DFT results

According to transition-state theory on r2SCAN+rVV10, the etch step *TaOF2 + *F → TaOF3(g) (the Ta is an adatom, and takes F from the terrace) on Ta(110) whose terrace holds 3.3 F atoms per nm² (cell area 1.23 nm²) (remark: not checked against measurements; the products lie above the transition state) has a log10(k [s⁻¹]) of the activated step at 25 °C of -1.2, a log10(k [s⁻¹]) of the activated step at 250 °C of 4.9 and a log10(k [s⁻¹]) of the activated step at 600 °C of 8.2.
According to transition-state theory on r2SCAN+rVV10, tricarbonyl(trimethylenemethane)ruthenium adsorbed on a full inhibitor layer of trimethoxy(propyl)silane (bound by Si(nPr)(OMe)3 → SiC6H15O3* + ½ H2; 1.9 per nm²) on Ru(0001) (clean surface) (cell footprint 1.57 nm², gas pressure set to 10 Pa) (remark: not checked against measurements; with estimated vibrations) has a log10 of the equilibrium fractional coverage by the intact molecule at 250 °C, ignoring reactions of -9.2.
According to r2SCAN ΔSCF, an O atom (neighbours Ga at 1.82 Å (which has 4 O), Ga at 1.92 Å (5 O), Ga at 1.98 Å (4 O); 2.71 Å from the defect) at an O vacancy holding one H (charge +1; as H on metal; the missing O was bonded to 3 Ga; nearest metals Ga at 1.8 Å, Ga at 2.0 Å, Ga at 2.9 Å, Ga at 3.0 Å and Ga at 3.4 Å) in amorphous form of Ga2O3 (remark: not checked against measurements; a learned potential made the glass; without the cell's charged background, about 0.2 eV higher per unit of positive charge) has an O 1s BE shift vs. mean O BE of the defect-free film of 0.11 eV.
At the PBE0-D3(BJ) level, the gas-phase reaction RhCp(C2H4)2 + NH3 → Rh(NH2)(C2H4)2 + CpH shows an imaginary frequency of the transition state (absolute value) of 512 cm-1, a N···H separation in the TS structure for the bond undergoing scission of 1.661 Å, a Rh···C separation in the TS structure for the bond undergoing scission of 3.327 Å, a transition-state C-H bond length (bond being formed) of 1.195 Å and a transition-state Rh-N bond length (bond being formed) of 2.026 Å.